First-principles data

1. ordered AlP0.625Sb0.375 in Pm, #6, (010) in-plane biaxial strain of +0.75%: DFT (PBEsol) lowest optical phonon frequency at Γ (imaginary shown as negative) 35.77 cm^-1
2. Bi2Pd in C2/m, #12: r2SCAN+D3(BJ)-ATM density of states within about 0.4 eV of the Fermi energy 0.409 states/eV per atom
3. Ta2W2Al in I4/mmm, #139: r2SCAN+rVV10 ΔE_f -0.1 eV atom⁻¹
4. AgCd2GaSe2S2 in Fmm2, #42: DFT-LDA (remark: doubtful: it includes the strain energy of another functional's geometry) excess enthalpy over a mechanical mixture of I-42m AgCd2GaS4 and I-42m AgCd2GaSe4 5.571 meV atom⁻¹
5. NbZr4TiN6 in P4mm, #99: PET-OMat-S (machine-learned potential) (remark: without LO-TO splitting) highest Γ-point phonon frequency 598 cm^-1
6. MoCoSi in P-62m: MACE-MPA-0 (machine-learned potential) lowest optical phonon frequency at Γ (imaginary shown as negative) 107.5 cm^-1
7. Ir2CuSn in Fm-3m, #225: r2SCAN meta-GGA ΔE_f 0.0 eV atom⁻¹
8. YScO3 (yttrium orthoscandate) in P2_1/m, #11: GW (G0W0 from r2SCAN) calculated VBM–CBM gap 5.8 eV; vs experiment: YScO3 (amorphous): band gap 6.0 eV (film)
9. Hf2N2Se in Immm: r2SCAN meta-GGA calculated minimum direct energy gap 2.375 eV
10. Cu2ZnGeSe2STe in P1, #1: GAM calculated VBM–CBM gap 0.0 eV
11. BaCu2SiTe3Se in Cm, #8: SevenNet-l3i5 (machine-learned potential) Voigt–Reuss–Hill shear modulus 7.09 GPa, Hill-averaged Young's modulus 19.58 GPa, Poisson's ratio ν_H in the Hill approximation 0.381, isotropic aggregate V_P 2.610 km/s, polycrystalline transverse sound velocity 1.146 km/s, elastic Debye temperature θ_D 125.4 K
12. Ta2NbWC3 in R3m: optB88-vdW density of states within about 0.2 eV of the Fermi energy 0.359 states/eV per atom